DFT results

[HSE06 at r2SCAN's lattice] wurtzite AlN [P63mc], B on Al's site next to Ca on Al's site, charge -1, Cs symmetry: bond length B-N (the shortest at the defect) = 1.449 Å